Computed values

ωB97M-V//ωB97X-D3(BJ) predicts that the gas-phase dissociation Ir(acac)(C2H4)⁻ → Ir(C2H4) + acac⁻ (acac: acetylacetonato) (remark: not checked against measurements) has an energy of dissociation at 0 K of 2.19 eV.
RPBE gives an interstitial fluorine impurity at the (110) twin plane of NiSi (MnP prototype) (1.47 solute atoms/nm²) (remark: not checked against measurements) a segregation energy relative to the equivalent site in bulk NiSi (negative if bound), most stable site of -0.85 eV.
DFT-r2SCAN predicts that an In atom (bonded to 5 O; to 4 O without the defect; 3.15 Å from the defect) at an O vacancy (charge +2; the missing O was bonded to 2 In and 2 Zn; nearest metals Zn at 2.3 Å, Zn at 3.1 Å, In at 3.1 Å and In at 3.2 Å) in amorphous InGaZnO4 of low density (5.24 g/cm³) (remark: not checked against measurements; a learned potential made the glass; without the cell's charged background, about 0.2 eV higher per unit of positive charge; with the core hole its sign may differ) has an initial-state In 1s core-level binding energy shift relative to the In average in the defect-free film of 1.16 eV and an initial-state contribution to the In 1s binding energy shift, referenced to the same atom with no defect present of 0.04 eV.
ωB97M-V//ωB97X-D3(BJ) predicts that gaseous InHF (name: fluorohydridoindium) (remark: not checked against measurements) has an IP_vert of 8.74 eV, an adiabatic IE of 7.66 eV, a VEA of 1.62 eV, an adiabatic EA of 1.99 eV and an E(neutral) − E(anion) at the anion's equilibrium geometry of 2.22 eV.
LDA + Kubo-Greenwood on PBEsol geometries gives randomly placed C atoms on Si sites in CoSi2 in Fm-3m (2.9 per 100 lattice sites, or 4% of the Si sites, atoms at rest, averaged over directions) (remark: not checked against measurements; many defects may have changed form on relaxing) a residual resistivity ρ0 of 76.8 μΩ cm and a ρ_res/c (c = defect concentration) of 26 μΩ cm per % of sites.
RPBE//rev-vdW-DF2 predicts that AlHF2(ads) on RuAl(100) with Al termination (remark: the same calculation in rev-vdW-DF2 missed its lab check on binding energies) has a Gibbs free energy change on adsorption (harmonic) at 200 °C and 10 Pa of -0.51 eV, a Gibbs free energy change on adsorption (harmonic) at 300 °C and 10 Pa of -0.24 eV and a Gibbs free energy change on adsorption (harmonic) at 400 °C and 10 Pa of 0.02 eV.
r2SCAN-D4//ωB97X-D3(BJ) gives the entrance-channel complex for gas-phase formation of WO(SiH2F)F3 from WOF4 and SiH2 by insertion (spin singlet) (remark: not checked against measurements) an enthalpy relative to the separated reactants at 298 K of -49.8 kJ mol⁻¹.
ωB97M-V/SMD//B3LYP-D4 predicts that the conversion of CH3C(O)OOH and Si(OH)(NH2)(SiH3)2 to CH3COOH and Si(OH)(NH2)(SiH3)(OSiH3) in an aqueous medium (un-ionized molecules at 1 M in pure water, without explicit solvation) (remark: checked against only a few measurements) has a G(products) − G(reactants) at 25 °C of -542.9 kJ mol⁻¹ and a ΔE_elec of reaction of -550.6 kJ mol⁻¹.